harmonic transition-state theory on rev-vdW-DF2 predicts that the reaction TiCpCl* → TiCl* + (Cp)* on Si-terminated C54-TiSi2(111) (remark: this method missed its lab check on barriers; the surface itself rearranges; the saddle is mainly another motion than the bond's breaking) has a log10 of the backward rate constant in s⁻¹ (300 °C, per site at unit coverages) of 8.2.